Within LDA, ordered In0.5Al0.5P0.75Sb0.25 in No. 160 (-3% biaxial strain in the (11-20) plane, other dimensions held) is found to have a N(E) within ~0.2 eV of EF of 0.088 states/eV per atom.